Simulation summary

The point defect Bi(Hg) in tetragonal HgCu₂Br₄ [I4̄2m, no. 121] (1 out of 5) was studied in GGA-PBEsol, where its energy of substitution equals 0.76 eV. Within GGA-PBE, the point defect B(C) (next to 3 Nb and 3 Ta) in monoclinic Nb₂Ta₂HfC₅ [Cm, no. 8] (1 out of 15) is found to have an energy of substitution of 0.03 eV. Within MACE-MPA-0 (machine-learned potential), the point defect Sb(Sn) (site 1 of 2) in monoclinic SnGeSiN₄ [Pm, no. 6] (1 out of 4) is found to have an energy of substitution of 0.87 eV. Within r2SCAN+rVV10, the point defect Zn(Al) in tetragonal AlIn₃P₄ [P4̄2m, no. 111] (-2.4% biaxial strain in the (001) plane, 1/4 doping) (remark: doubtful) is found to have an energy of substitution of 1.48 eV. The point defect Nb(Mo) (15-fold site) in Mn5Si3-type pentamolybdenum trisilicide (1 out of 20) was studied in PET-OMat-S (machine-learned potential), where its energy of substitution equals -0.65 eV. Within PBE+D3, the point defect Cl(S) in demicheleite-(I) (bismuth thioiodide) (1 out of 8) (remark: doubtful: it includes the strain energy of another functional's geometry) is found to have an energy of substitution of 0.27 eV. Within GGA-PBEsol, the point defect Te(Se) in a sheet of NbSSe (1 out of 12) is found to have an energy of substitution of 0.65 eV. Within r²SCAN, the point defect Ta(Hf) in orthorhombic strontium hafnium oxide [Pnma, no. 62] (1 out of 8) (remark: doubtful) is found to have an energy of substitution of 3.15 eV. The point defect Zr(Ti) in a sheet of titanium(IV) selenide (TiSe₂) (1 out of 12) was studied in MACE-MPA-0 (machine-learned potential), where its energy of substitution equals -0.53 eV. Within GGA-PBEsol, Ti substituting for Ta (site 1 of 3) in TaNbC2 [P3m1] (1 in 12) is found to have an energy of substitution of -0.79 eV. Within DFT-LDA, the point defect F(O) in tetragonal Na₄OBr₂ [I4/mmm, no. 139] (1 out of 5) is found to have an energy of substitution of -0.59 eV. Within PBEsol+D3(BJ), the point defect In(Si) (site 2 of 3) in orthorhombic carborundum (SiC) [Imm2, no. 44] (1 out of 15) (remark: doubtful: it includes the strain energy of another functional's geometry) is found to have an energy of substitution of 2.10 eV.